DFT results

With rev-vdW-DF2 on r2SCAN+rVV10 geometries, we obtain for the reaction P=O + HCl → P(Cl)-OH of one molecule with one P=O bond in B- and P-doped silica glass with B:P:Si = 3:2:14 (simulated as Si28B6P4O75) (at an individual P=O group chosen for a low-lying transition state, bond distance 1.45 Å, target P bearing 4 O, the group's O linked to 1 P) (remark: not checked against measurements; the glass is a bond-switching model) an energy of the molecule beside the bond before it reacts (relative to the free gas and the empty glass) of -0.43 eV.
Calculations on an In atom (bonded to 5 O; to 6 O without the defect; 2.40 Å from the defect) at an O vacancy (charge 0; the missing O was bonded to 2 In and 1 Ga; nearest metals Ga at 1.7 Å, In at 1.9 Å, In at 2.4 Å, In at 3.0 Å and Ga at 3.1 Å) in amorphous oxide of In and Ga in the atomic ratio 2:1 with HSE06 on r2SCAN geometries (remark: such values missed their lab check, which had only other elements; a learned potential made the glass) yield a quadrupole coupling C_Q of ¹¹⁵In of -197 MHz.
With ωB97M-V//ωB97X-D3(BJ), we obtain for the gas-phase dissociative electron attachment e⁻ + Sn(OEt)4 → Sn(OEt)3⁻ + OEt (remark: not checked against measurements; a structure keeps a stray imaginary mode) a thermochemical threshold energy at 0 K of -0.01 eV.
With rev-vdW-DF2, we obtain for one zirconium atom incorporated on the aluminum sublattice of CoAl at 4.1 Å below the Al/Co-terminated (110) face a height of Zr above the clean surface's top atoms of -4.07 Å, a displacement of Zr from the lattice site of 0.06 Å, a distance from Zr to the nearest Co of 2.51 Å, a distance from Zr to the nearest Al of 2.88 Å, a Bader charge of Zr of 1.23 e and a largest displacement of a host atom of 0.13 Å.
With r2SCAN+rVV10//rev-vdW-DF2, we obtain for the reaction SiHF2* → SiF2* + H* on Si-terminated ZrSi2(021) (axes c < a < b) (remark: the same calculation in rev-vdW-DF2 missed its lab check) an activation barrier from the adsorbed reactant of 0.62 eV.
With r2SCAN, we obtain for Mn substituting for Cu at the coincidence interface of Al-terminated θ-CuAl2(001) with Ti(0001) (on the most compressed Cu site, 1 solute/1.08 nm², 3:15 surface cells, twisted by 15°, Ti strained by 0.1% and -3.6% in plane) (remark: not checked against measurements; an idealized interface, with no sites tried inside the Ti; the partner has distorted; the host has moments that may be an artifact; the interface was relaxed in a higher electronic state) a segregation energy from a substitutional site in bulk CuAl2 (negative if bound) of -0.13 eV.
With r2SCAN+rVV10, we obtain for the reaction S-H* + TiCl4 → S-TiCl3* + HCl (first ligand exchange) on Ge(100)-(2×1), with one SH and one H on each dimer, and every SH on the same side of the row (1.28 nm² cell) a zero-point correction to the activation barrier (from the adsorbed state) of -0.08 eV, a zero-point correction to the transition-state energy (relative to the separated reactants) of -0.05 eV, a zero-point correction to the adsorption energy before reaction of 0.03 eV and a zero-point correction to the reaction energy (from the separated reactants to the separated products) of -0.05 eV.
With LC-ωPBE-D3(BJ)/SMD//B3LYP-D4, we obtain for Si–O bond cleavage in Si(OH)2F-OSi(OH)3 (a cluster model of SiO2) by HF2⁻ in aqueous solution (1 further explicit water, etchant at 1 mol/L, associative path) (remark: this method missed its lab check; with so few waters the separated reactants lie too high, so the etchant seems too reactive) a Gibbs energy of the reactant complex relative to the separated reactants (25 °C) of -2.4 kJ/mol, a Gibbs energy of the first transition state relative to the separated reactants (Si-F forms, 25 °C) of 23.7 kJ/mol, a Gibbs energy of the intermediate relative to the separated reactants (adduct, 25 °C) of 5.7 kJ/mol, a Gibbs energy of the second transition state relative to the separated reactants (Si-O breaks and H transfer, 25 °C) of 38.3 kJ/mol and a Gibbs energy of the product complex relative to the separated reactants (25 °C) of -9.3 kJ/mol.
Calculations on oxygen vacancy near the a-ZrO2/a-SiO2 interface (3.0 Å deep in amorphous ZrO2 measured from interface 2, site bonded to 4 Zr atoms, Fermi level at its own VBM, O2 molecules as reservoir) with HISS (remark: one site in one model; not checked against measurements) yield a formation energy (charge +1) of 1.20 eV and a formation energy (charge 0) of 6.27 eV.
With transition-state theory on r2SCAN+rVV10 with PBEsol's prefactor, we obtain for a single Bi adatom at a close-packed step of Rh(100) (remark: this method missed its lab check on barriers; the program warned about an electronic state; the slab's magnetism may be an artefact) a rate per path of hopping along the step's foot (25 °C) of 3300 s⁻¹, a rate per path of hopping along the step's foot (100 °C) of 190000 s⁻¹, a rate per path of hopping along the step's foot (250 °C) of 2e+07 s⁻¹ and a rate per path of hopping along the step's foot (400 °C) of 2.7e+08 s⁻¹.
Calculations on the Sc_Hf-V_O associate in ordered Hf0.5Zr0.5O2 [No. 7] (O site, 2 Hf + 1 Zr neighbours at a mean 2.11 Å, net moment 1 μB at charge +2 and 0 μB at charge +1) with HISS (remark: such values missed their lab check) yield a relaxation energy (charge +2, from the geometry of charge +1) of 1.39 eV, a Huang Rhys factor (charge +2, from the geometry of charge +1) of 36, an effective phonon energy (charge +2, along the +2/+1 configuration coordinate) of 34 meV, a relaxation energy (charge +1, from the geometry of charge +2) of 1.48 eV, a Huang Rhys factor (charge +1, from the geometry of charge +2) of 36 and an effective phonon energy (charge +1, along the +2/+1 configuration coordinate) of 37 meV.
Calculations on the band of the bend of NH bonded to two Si (mixed with the antisymmetric Si-N stretch of NH bonded to two Si; the higher in wavenumber of 2 such; 2 modes per cell) at the reacting site after the step Mo(CO)6 → Mo(CO)5* + CO on β-Si3N4(0001) with 6.0 NH2 and 6.0 NH per nm² (1.5 nm² cell) with PBEsol (remark: such values missed their lab check in r2SCAN+rVV10; the product may have lower forms) yield a harmonic wavenumber (intensity-weighted mean) of 1137 cm-1.
With r2SCAN, we obtain for an O atom (bonded to 3 In and 1 Ga; to 2 In and 1 Ga without the defect; 2.75 Å from the defect) at interstitial H (charge -1; as H on metal; nearest metals Ga at 1.7 Å, In at 1.9 Å, Ga at 3.0 Å, Ga at 3.3 Å and In at 3.3 Å) in amorphous In-Ga oxide (In:Ga = 1:2) (remark: such values missed their lab check; a learned potential made the glass; usually not the lowest form at this charge; the sign means little, as η is near 1) a quadrupole coupling C_Q of ¹⁷O of 5.05 MHz and a field-gradient asymmetry η of 0.95.
With r2SCAN on r2SCAN+rVV10 geometries, we obtain for an O atom (bonded to C; one of 2 alike) of intact adsorbed CoCp(CO)2 on p(2×2)-O/Ir(111) (0.25 ML, fcc hollow) (surface coverage 0.98 nm⁻²) (remark: at best metastable, as a reacted form is lower; a bond of the surface opens) a Bader charge of O (ground state) of -1.14 e, a Bader charge of O (with the core hole, counting its charge) of -0.73 e, an adsorbate's gain of Bader electrons with the core hole (which overstates the charge transfer) of 0.86 and a range of the initial-state O 1s shifts over the like atoms (highest less lowest) of 0.10 eV.
With r2SCAN, we obtain for an O atom (bonded to 2 In and 1 Ga; 3.62 Å from the defect) at interstitial H (charge +1; as a hydroxyl; nearest metals Ga at 2.3 Å, Zn at 2.4 Å, Zn at 2.4 Å, Ga at 2.7 Å and Zn at 2.7 Å) in amorphous indium gallium zinc oxide with an atomic ratio of In:Ga:Zn = 1:3:2 (remark: such values missed their lab check; a learned potential made the glass) a quadrupole coupling C_Q of ¹⁷O of 3.80 MHz and a field-gradient asymmetry η of 0.37.
Calculations on an intermediate of the gas-phase ligand exchange Zr(N(CH3)2)4 + BH3 → ZrH(N(CH3)2)3 + BH2N(CH3)2 (singlet, with both the reactant and the product bonds) with ωB97X-D3(BJ) yield a B-N distance (bond that the reaction forms) of 1.56 Å and a B-N Mayer bond order (bond that the reaction forms) of 0.85.
With HSE06, we obtain for Os_Mg in MgO [No. 225] (charge +3, spin 3/2, about Oh symmetry, nucleus: Mg with 6 O at 2.03 to 2.18 Å, 3.06 Å from the atom with the most spin, mean of 12 alike) (remark: the isotropic part lacks core polarization) a principal ²⁵Mg hyperfine value (smallest in size) of -0.49 MHz, a principal ²⁵Mg hyperfine value (middle in size) of -0.50 MHz and a principal ²⁵Mg hyperfine value (largest in size) of -1.05 MHz.
With HSE06, we obtain for Au on Si's site with added H near the interface of SiO2 on Si(001) (3.6 Å into the Si from interface 1) (remark: one site in one model) a net spin moment (charge state -2) of 0.00 μB.
Calculations on an O atom (bonded to 2 In and 1 Ga; 3.34 Å from the defect) at an O vacancy holding two H (charge 0; as two H on metals; the missing O was bonded to 3 In and 1 Zn; nearest metals In at 2.0 Å, Zn at 2.1 Å, In at 2.2 Å, In at 2.3 Å and Zn at 3.6 Å) in amorphous indium gallium zinc oxide with an atomic ratio of In:Ga:Zn = 2:1:2 with r2SCAN (remark: not checked against measurements; a learned potential made the glass; with the core hole its sign may differ) yield an initial-state O 1s binding-energy shift (relative to its element's mean in the defect-free film) of -0.03 eV and an initial-state O 1s binding-energy shift (relative to the same atom without the defect) of -0.10 eV.
Calculations on the Al_Si-Si_C associate in 4H-SiC [No. 186] (4H polytype, charge 0, spin 1/2, on the quasi-cubic site of C and the quasi-cubic site of Si, about C3v symmetry, nucleus: C with 3 Si at 1.85 to 1.87 Å and 1 Al at 1.93 Å, 3.14 Å from the atom with the most spin, mean of 3 alike) with DD-PBE0 on HSE06 geometries yield an isotropic ¹³C hyperfine coupling a of 20.8 MHz, an axial ¹³C hyperfine coupling b (A∥ = a + 2b) of 6.08 MHz and a net spin on the atom (in its Voronoi cell) of 0.060 electrons.
Calculations on the Zr_Hf-V_O associate in monoclinic HfO2 (charge -1, spin 1/2, on the O site with 4 Hf at a mean 2.20 Å, about C1 symmetry, nucleus: O with 4 Hf at 2.12 to 2.26 Å, 3.89 Å from the atom with the most spin) with HSE06 yield a principal ¹⁷O hyperfine value (smallest in size) of -1.49 MHz, a principal ¹⁷O hyperfine value (middle in size) of -1.98 MHz, a principal ¹⁷O hyperfine value (largest in size) of -11.0 MHz and a core-polarization part of the isotropic ¹⁷O hyperfine coupling of 1.85 MHz.
With r2SCAN+rVV10, we obtain for the etch step (*Si)3SiH + Br(g) → (*Si)3Si• + HBr(g) (Br• taking H) on Si(111), with one H on each top Si atom (1.15 nm² cell) (remark: the saddle may be that of another motion) a change in the cell's outward dipole (at the transition state, from the surface before the step) of -0.34 e Å, a Hirshfeld charge of the reacting Si atom (at the transition state) of 0.05 e, a Hirshfeld charge of the reacting H atom (at the transition state) of -0.01 e and a Hirshfeld charge of the reacting Br atom (at the transition state) of -0.13 e.
With r2SCAN+rVV10, we obtain for Ca-Hf co-doped wurtzite AlN with 16.7% Ca and 16.7% Hf on the cation sites (film orientation (0001), biaxial strain -3%, one Al32Ca8Hf8N48 SQS, switching path: uniform, via layered hexagonal) (remark: not checked against measurements) an energy of the reversed state relative to the start, with the dopants left in place of -15.4 meV per formula unit and a spontaneous polarization (half the charge switched along c) of 129.2 μC/cm².
With r2SCAN ΔSCF on r2SCAN+rVV10 geometries, we obtain for an O atom (in CH3O3S; bonded to S; accepting an H bond from O) of reacted MeSO3H (split into CH3O3S (on Zr) and H (on O)) on hydroxylated monoclinic ZrO2 (-111) facet with 4.5 μ-OH groups per nm² (surface coverage 0.75 nm⁻²) (remark: not checked against measurements; other products may be lower) an initial-state part of the O 1s shift (relative to O bonded to S in gaseous MeSO3H) of 0.09 eV.